DFT results

According to r2SCAN, an In atom (neighbours O at 2.08, 2.09, 2.23, 2.23 and 2.25 Å; nearest metal Zn at 3.08 Å; 2.18 Å from the defect) at an O vacancy (charge +1; the missing O was bonded to 1 In and 2 Ga; nearest metals Ga at 1.7 Å, In at 2.2 Å, Ga at 2.5 Å, Zn at 3.0 Å and Ga at 3.5 Å) in amorphous InGaZnO4 of low density (5.53 g/cm³) (remark: not checked against measurements; a learned potential made the glass; it may ionize in a larger cell; this method's Ga and In couplings were 30 to 70% too small in two measured radicals; the isotropic part lacks core polarization; this form is never the stable one in HSE06) has an isotropic hyperfine constant A_iso of ¹¹⁵In of 641 MHz, a ¹¹⁵In hyperfine coupling tensor principal component (smallest in magnitude) of 615 MHz, a middle eigenvalue of the In-115 hyperfine matrix (ordered by magnitude) of 616 MHz and a ¹¹⁵In hyperfine interaction along the principal axis of strongest coupling of 691 MHz.